Calculated properties

[HSE06] rutile GeO₂, oxygen–germanium divacancy, charge -1, spin 1/2, about Cs symmetry, nucleus: Ge with 6 O at 1.74 to 1.96 Å, 1.91 Å from the atom with the most spin: nuclear quadrupole coupling constant CQ of ⁷³Ge = 36.2 MHz, η = 0.30, Voronoi spin population of the atom = -0.008 electrons, s-projected spin magnetization within the atom's PAW sphere = -0.004 electrons, p-orbital spin population in the atom's PAW sphere = -0.009 electrons, atomic d spin population ρd (PAW sphere) = -0.001 electrons